At the r2SCAN meta-GGA level, CuAu-ordered AlGaN2 (temperature: 300) shows a lattice thermal conductivity along the most conductive direction at 300 K (BTE, r2SCAN) of 158.56 W/m-K, a Tr(κ_L)/3 of the isotopically pure material at 300 K (BTE, r2SCAN functional) of 154.87 W/m-K, a 4-phonon to total scattering rate ratio for heat-carrying modes (phonon BTE, r2SCAN, 300 K) of 2.0 %, a thermal-conductivity-weighted median phonon mean free path at 300 K from r2SCAN BTE calculations of 326.4 nm, a lattice thermal conductivity along the a axis at 300 K from the Boltzmann transport equation with r2SCAN of 158.56 W/m-K and a phonon thermal conductivity along b at 300 K from r²SCAN Boltzmann transport calculations of 158.56 W/m-K.
According to r2SCAN meta-GGA, HfZrO4 (P-1) has a cell volume per atom of 12 Å³ per atom.